Simulation summary

- Sr2Pt8As (space group Amm2, no. 38): DFT (r2SCAN) density of electronic states at εF 0.46 per eV per atom
- Rb6MgS4 (space group P63mc): r2SCAN+rVV10 closest Mg–S contact distance 2.50 Å, closest Rb–S contact distance 3.26 Å